crystal  symmetry  method  remark  mixing enthalpy with respect to Amm2 NbW₄Mo and Amm2 TaW₄Mo [meV/atom]
TaNbW8Mo2  Cm  optB86b-vdW  doubtful: it includes the strain energy of another functional's geometry  -0.111